formula & symmetry & functional & splitting of the top two valence bands [eV] \\
\hline
Br$_{8}$K$_{2}$Sr$_{3}$ & C2/m & r²SCAN+rVV10 & 0.00 \\